Calculated properties

Crystal	Space group	System	Method	Typical Re–Re nearest-neighbor distance [Å]	Typical interatomic distance from rhenium to the closest copper atom [Å]	Typical interatomic distance from rhenium to the closest aluminum atom [Å]	Typical Cu–Cu nearest-neighbor distance [Å]	Typical interatomic distance from copper to the closest aluminum atom [Å]	Typical Al–Al nearest-neighbor distance [Å]
copper dialuminide	No. 140	randomly distributed Re_Cu substitutional defects, 2.9 per 100 lattice sites, or 9% of the Cu sites	PBEsol	4.78	2.51	2.56	2.40	2.54	2.71